Crystal, Space group, Method, Remark, Ratio of bulk to shear moduli (K/G), Speed of longitudinal sound waves [km s⁻¹], vt [km s⁻¹], vm [km s⁻¹], Debye temperature TD [K], Minimum lattice thermal conductivity κ_min [W/(m·K)]
Y2Si, "C2/m, no. 12", r2SCAN meta-GGA, "metallic, and in good metals electrons carry most of the heat", 1.51, 5.15, 3.05, 3.38, 341, 0.72
Mg2Pt2Zn3, "C2/m, no. 12", r2SCAN meta-GGA, "metallic, and in good metals electrons carry most of the heat", 2.44, 4.30, 2.21, 2.48, 299, 0.80